Calculated properties

When the reaction N-H* + WCl5 → N-WCl4* + HCl (first ligand exchange) on β-phase Si$_{3}$N$_{4}$(0001) with surface group densities of 6.0 nm⁻² (NH$_{2}$) and 6.0 nm⁻² (NH) (lateral cell area of 1.50 nm²) is calculated with r2SCAN+rVV10, the zero-point correction to the activation barrier (from an intermediate) is -0.03 eV, the zero-point correction to the transition-state energy (relative to the separated reactants) is 0.00 eV and the zero-point correction to the adsorption energy before reaction is 0.06 eV.
When an O atom (bonded to 3 In and 1 Ga; 3.86 Å from the defect) at an O vacancy holding one H (charge +1; as H on metal; the missing O was bonded to 2 In and 1 Ga; nearest metals Ga at 1.8 Å, In at 2.0 Å, In at 2.4 Å, Zn at 3.2 Å and Zn at 3.3 Å) in a-InGaZnO$_{4}$ cooled at a rate of 3 × 10¹² K/s is calculated with r2SCAN (remark: not checked against measurements; a learned potential made the glass; without the cell's charged background, about 0.2 eV higher per unit of positive charge; with the core hole its sign may differ), the initial-state O 1s binding-energy shift (relative to its element's mean in the defect-free film) is 0.97 eV and the initial-state O 1s binding-energy shift (relative to the same atom without the defect) is 0.12 eV.
We ran ωB97X-D3(BJ) on gaseous WO2(OEt)2⁻ (doublet, anion of: diethoxodioxotungsten) and found that its shortest W-O distance (center to ligand) is 1.744 Å, its longest W-O distance (center to ligand) is 1.981 Å, its smallest O-W-O angle is 85 degrees and its largest O-W-O angle is 115 degrees.
When the gas-phase reaction AlCp → Al + Cp is calculated with r2SCAN-D4//PBE0-D3(BJ) (remark: not checked against measurements), the reaction enthalpy at 298 K is 384.3 kJ/mol.